Calculated properties

Within HISS, AsAuC2Mn4 [P-6m2] is found to have a theoretical band-gap energy of 0.00 eV. When unstrained CuGaS2 (chalcopyrite, I-42d) is measured, the band gap is 2.43 eV (direct). chalcopyrite copper gallium sulfide (-3.6% biaxial strain in the (110) plane) was studied in HSE06, where its theoretical band-gap energy equals 2.37 eV. Experimentally, Zn2TiO4 (cubic inverse spinel, Fd-3m) has an optical gap of 3.44 eV (direct Tauc plot, phase assigned within multiphase powder, diffuse reflectance Tauc plot). zinc orthotitanate (Zn2TiO4) [I4/mmm] was studied in WC, where its theoretical band-gap energy equals 0.53 eV. Within DD-PBE0, Br3C2N [P21/c] (at 1.5 GPa) is found to have a theoretical band-gap energy of 5.78 eV. C26H12Cl4GaSe14 [P21/m] was studied in HSE12s, where its theoretical band-gap energy equals 0.00 eV. In the lab, unstrained CdS (P63mc) shows a band gap of 2.4 eV (295 K). Within PBEsol, wurtzite CdS [P63mc] (+1% uniaxial strain along [1-100], other dimensions held) is found to have a theoretical band-gap energy of 1.05 eV. Within sX-LDA, Ag3NaTe4Ti [P-43m] is found to have a theoretical band-gap energy of 1.71 eV. GeRuSm [P4/nmm] was studied in PBEsol, where its theoretical band-gap energy equals 0.00 eV.